When the reaction O-Al(OiPr)2* + H2O → O-Al(OH)(OiPr)* + iPrOH (co-reactant's ligand exchange; following O-H* + Al(OiPr)3 → O-Al(OiPr)2* + iPrOH; the grafted Al is bonded to one O and one OH of the surface) on α-cristobalite SiO2(101) with 4.9 single silanols per nm² (1.63 nm² cell) is calculated with HSE06-D3(BJ)//r2SCAN+rVV10 with a ωB97M-V cluster correction (remark: not checked against measurements), the E_ads before reaction (negative = bound) is -0.95 eV, the net energy change from isolated reactants to isolated products is 1.18 eV, the energy of reaction with all products still adsorbed, relative to the isolated reactants is -0.80 eV and the E_des of the gas-phase product is 1.98 eV.
We ran r²SCAN on an O atom (bonded to 1 In and 3 Zn; 2.99 Å from the defect) at an O vacancy holding one H (charge -1; as H on metal; the missing O was bonded to 1 In and 3 Zn; nearest metals In at 1.7 Å, Zn at 1.9 Å, Zn at 2.0 Å, Zn at 2.2 Å and Zn at 3.1 Å) in amorphous In-Zn mixed oxide with a molar In-to-Zn ratio of 1:3 (remark: such values missed their lab check; a learned potential made the glass; it may ionize in a larger cell; metals trap two of the electrons, and in HSE06 such forms are almost never as stable as charge +1) and found that its C_Q (e²qQ/h) of ¹⁷O is -2.02 MHz and its asymmetry ηQ of the quadrupole coupling tensor is 0.65.
When the second transition state in the aqueous cleavage of the Si-O bond of Si(OSiH3)(CH3)2-OSiH3 (a cluster model of a low-k organosilicate) by HF with H3PO4 (3 further explicit waters, etchant at 1 mol/L, its parts already together, associative path; at this point: Si-O breaks and H transfer) is calculated with B3LYP-D4/C-PCM, the Si–O distance to the leaving group is 1.915 Å and the imaginary-mode frequency νi (magnitude) is 439 cm⁻¹.
When dimethylaminotrimethylsilane adsorbed on the bare (100) surface of ZrN (coverage 0.73 × 10¹⁴ cm⁻², molecular state) is calculated with r2SCAN+rVV10, the shortest N(adsorbate)-Zr(surface) bond length is 2.62 Å, the maximum adsorption-induced Si–N bond length change is 0.059 Å and the maximum adsorption-induced C–N bond length change is 0.028 Å.
When a Zn atom (with a share of the trapped electrons; neighbours O at 2.01, 2.14 and 2.19 Å; nearest metal Zn at 2.46 Å; 1.97 Å from the defect) at an O vacancy (charge 0; the missing O was bonded to 4 Zn; nearest metals Zn at 1.7 Å, Zn at 1.8 Å, Zn at 2.0 Å, Zn at 3.1 Å and Zn at 3.3 Å) in amorphous Ga-Zn oxide (Ga:Zn = 1:2) is calculated with HSE06 on r2SCAN geometries (remark: such values missed their lab check; a learned potential made the glass), the QCC C_Q for Zn-67 is 31.3 MHz and the asymmetry ηQ of the quadrupole coupling tensor is 0.73.
When an In atom (with a share of the trapped electrons; neighbours O at 2.14, 2.23, 2.35 and 2.62 Å; nearest metal Zn at 2.90 Å; 4.02 Å from the defect) at interstitial H (charge -1; as a hydroxyl; nearest metals Zn at 2.4 Å, Ga at 2.5 Å, In at 2.6 Å, Zn at 2.7 Å and Zn at 2.7 Å) in amorphous InGaZnO_x (In/Ga/Zn molar ratio 1/4/1) is calculated with r²SCAN (remark: such values missed their lab check, which had only other elements; a learned potential made the glass; it may ionize in a larger cell; metals trap two of the electrons, and in HSE06 such forms are almost never as stable as charge +1), the indium-115 quadrupolar coupling C_Q is -309 MHz and the asymmetry ηQ of the quadrupole coupling tensor is 0.66.
We ran r²SCAN on Ta_Si at the Si core of the basal-plane 90° Shockley partial dislocation in hexagonal silicon carbide (SiC) (P63mc, No. 186) (4H polytype, Burgers vector 1/3⟨1-100⟩, line along ⟨11-20⟩, glide plane (0001), core structure: glide set, with the double-period reconstruction, one defect per 12.3 Å of line) and found that its dNN(Ta) at the dislocation core, q = +1 is 2.04 Å, its q_Löwdin(Ta) at the dislocation core, defect charge q = +1 is 1.28 e, its distance r from the core center, most stable site, charge state +1 is 2.0 Å and its excess Voronoi volume, in the undecorated dislocation core, of the lowest-energy site for defect charge +1 is 8.1 %.
When the reaction O-Zr(NEtMe)3* + H2O → O-Zr(NEtMe)2(OH)* + HNEtMe (co-reactant's ligand exchange; following O-H* + Zr(NEtMe)4 → O-Zr(NEtMe)3* + HNEtMe; the grafted Zr is bonded to one O and one OH of the surface) on a-Ta2O5 surface, OH coverage 4.7 nm⁻² (1.27 nm² supercell) is calculated with r2SCAN+rVV10 (remark: one patch of a glass that a learned potential made), the ΔE_ZPE of adsorption, prior to reaction is 0.07 eV.
We ran RPBE//rev-vdW-DF2 on the reaction 0.6071 Mo5Si3(s) + SiH3N(CH3)2(g) → 1.036 MoSi2(s) + 1/4 Si3N4(s) + 2 MoC(s) + 9/2 H2(g) (remark: not checked against measurements) and found that its E_elec(products) − E_elec(reactants) is -0.29 eV, its Gibbs reaction energy at 200 °C, all gases at 1 bar each is -2.55 eV, its Gibbs reaction energy at 300 °C, all gases at 1 bar each is -2.87 eV and its Gibbs reaction energy at 400 °C, all gases at 1 bar each is -3.20 eV.
We ran optB88-vdW//rev-vdW-DF2 on Si2H6* + F* → SiH3SiH2* + HF* over Ru(0001) at an F precoverage of 11.8 per nm² (supercell area of 1.02 nm²) (remark: the same calculation in rev-vdW-DF2 missed its lab check on clean surfaces' barriers; it may split as it lands; only an estimate, as no saddle converged) and found that its activation barrier with respect to the separately adsorbed reactants is 0.85 eV.
We ran r2SCAN+rVV10 on initially bare bixbyite Y2O3(111), after replacing 0.5 O per nm² by 2 Br each (1.94 nm² cell) and found that its number of broken back bonds per cell is 0.
We ran DD-PBE0 on HSE06 geometries on the Al–H complex (Al_Ge–H_i) in alpha-quartz germanium oxide (charge +1, spin 1/2, about C1 symmetry, nucleus: Ge with 4 O at 1.72 to 1.83 Å, 1.83 Å from the atom with the most spin) (remark: HSE06, which gave the structure, may spread the hole too far; the isotropic part lacks core polarization) and found that its isotropic ⁷³Ge hyperfine constant is 12.5 MHz and its ⁷³Ge dipolar hyperfine constant T (A∥ = a_iso + 2T) is 0.41 MHz.
When SiHI(ads) → SiI(ads) + H(ads) on HfSi(210) (Si termination, b < c < a setting) is calculated with harmonic transition-state theory on RPBE//rev-vdW-DF2, the log10 of the forward rate coefficient in s⁻¹ at 200 °C is 8.7, the log10 of the forward rate coefficient in s⁻¹ at 300 °C is 9.6, the log10 of the forward rate coefficient in s⁻¹ at 400 °C is 10.1 and the base-10 logarithm of the per-site reverse rate constant in s⁻¹ at 300 °C and unit coverages is 11.4.
When gaseous Fe(CO)5 (name: pentacarbonyliron) is calculated with ωB97M-V//ωB97X-D3(BJ) (remark: not checked against measurements; the double hybrid and the other functionals disagree), the adiabatic electron affinity (anion is a weakly bound complex of fragments) is 0.68 eV.
When an O atom (neighbours Ga at 1.97 Å (which has 5 O), In at 2.24 Å (4 O), In at 2.24 Å (6 O), In at 2.28 Å (5 O); 2.61 Å from the defect) at an O vacancy (charge 0; the missing O was bonded to 3 In and 1 Ga; nearest metals In at 1.7 Å, In at 2.0 Å, Ga at 2.4 Å, In at 2.7 Å and In at 3.6 Å) in amorphous In-Ga oxide (In:Ga = 3:1) is calculated with LAK with a full core hole on r2SCAN geometries (remark: such values missed their lab check; a learned potential made the glass), the O K-edge NEXAFS onset shift referenced to the same atom without the defect is -0.20 eV and the O K-edge XANES centroid shift (same atom, with defect minus without) is 0.05 eV.
When the reaction Ni(acac)2* → Ni(CH3C(O)CC(CH3)O)(acac)* + H* on Al/Ni-terminated NiAl(110) precovered with 4.9 C2H5 per nm² (1.64 nm² cell, acac: acetylacetonate) is calculated with r2SCAN+rVV10//rev-vdW-DF2 (remark: the same calculation in rev-vdW-DF2 missed its lab check on clean surfaces' barriers), the barrier height from the adsorbed reactant to the transition state is 1.92 eV and the TS energy vs. gas-phase reactant is 1.11 eV.
When a single Ta adatom at a type-A step edge (square microfacet) of Cu(111) is calculated with transition-state theory on r2SCAN+rVV10 (remark: this method missed its lab check on barriers; the adatom is metastable, as it's lower once it enters or rearranges the surface; functionals disagree on its spin), the terrace diffusion hop rate per path at 25 °C is 7.5e+10 s⁻¹.
We ran harmonic transition-state theory on optB88-vdW//rev-vdW-DF2 on the reaction AlH(Me-amd)* → AlH* + Me-amd* on Al/Ru-terminated RuAl(110) (Me-amd: N,N'-dimethylacetamidinate) (remark: the same calculation in rev-vdW-DF2 missed its lab check on barriers; only an estimate, as no saddle converged) and found that its log10 of the forward rate coefficient in s⁻¹ at 200 °C is -0.2, its log10 of the forward rate coefficient in s⁻¹ at 300 °C is 1.7, its log10 of the forward rate coefficient in s⁻¹ at 400 °C is 3.0 and its base-10 logarithm of the per-site reverse rate constant in s⁻¹ at 300 °C and unit coverages is 9.5.
We ran optB86b-vdW on r2SCAN geometries on vacancy-mediated Zn diffusion in hexagonal zirconium diboride (ZrB2) (P6/mmm, No. 191) (on the Zr sublattice, in a pair with one Zr vacancy) (remark: not checked against measurements; activation energies built on it missed their lab check) and found that its Em in the (001) plane is 4.43 eV, its upper bound on the migration barrier for three-dimensional diffusion is 8.20 eV and its E_saddle,max (solute hops) − E_min (solute–vacancy pair) is 0.08 eV.
When the band of the bend of OH bonded to two Al (the lower in wavenumber of 2 such; 2 modes per cell) at the reacting site before the step O-H* + Ru(EtCp)2 → O-Ru(EtCp)* + EtCpH on hydroxylated α-Al2O3(0001) surface with 15.3 bridging OH groups per nm² (1.4 nm² surface cell) is calculated with r2SCAN+rVV10 (remark: not checked against measurements; less sure, as it couples to atoms that were held), the IR intensity per cell with the field normal to the surface is 2.6 km/mol.
We ran r²SCAN on a Zn atom (bonded to 4 O; to 5 O without the defect; 2.49 Å from the defect) at an O vacancy holding one H (charge +1; as H on metal; the missing O was bonded to 2 In, 1 Ga and 1 Zn; nearest metals Ga at 1.7 Å, In at 2.2 Å, In at 2.5 Å, Zn at 2.5 Å and Ga at 3.2 Å) in amorphous In-Ga-Zn oxide (In:Ga:Zn = 2:1:3) (remark: such values missed their lab check; a learned potential made the glass) and found that its QCC C_Q for Zn-67 is 22.6 MHz and its asymmetry ηQ of the quadrupole coupling tensor is 0.79.
When an O atom (bonded to 1 Ga and 3 Zn; 2.95 Å from the defect) at an O vacancy holding one H (charge -1; as H on metal; the missing O was bonded to 2 Ga and 1 Zn; nearest metals Ga at 1.5 Å, Ga at 1.6 Å, Zn at 2.0 Å, Ga at 3.5 Å and Zn at 3.5 Å) in amorphous InGaZnO_x (In/Ga/Zn molar ratio 1/3/2) is calculated with HSE06 on r2SCAN geometries (remark: such values missed their lab check; a learned potential made the glass; metals trap two of the electrons, and in HSE06 such forms are almost never as stable as charge +1; the sign means little, as η is near 1), the C_Q (e²qQ/h) of ¹⁷O is 3.51 MHz.
When SiH3Cl* → SiH3* + Cl* over Si-terminated tetragonal WSi2(112) in the presence of 4.0 N(CH3)2 per nm² (supercell area of 1.24 nm²) is calculated with harmonic transition-state theory on RPBE//rev-vdW-DF2 (remark: the barrier may be too high, as the path starts above the reactants' lowest state), the base-10 logarithm of the per-site reverse rate constant in s⁻¹ at 300 °C and unit coverages is -10.1 and the log10 of the reactive sticking coefficient at 300 °C, neglecting site blocking by the layer is -28.3.
We ran HSE06-D3(BJ) on r2SCAN+rVV10 geometries on a single O atom on suspended graphene containing a hexavacancy (one C6 ring removed) (remark: barely checked against measurements; a lower site may be missing) and found that its binding energy Eb at the lowest-energy site (with respect to the isolated atom, positive for binding) is 7.06 eV, its formation energy at the deepest site with ½ O2 as reference is -4.38 eV and its energy relative to an adatom on the pristine sheet, at its deepest site is -5.46 eV.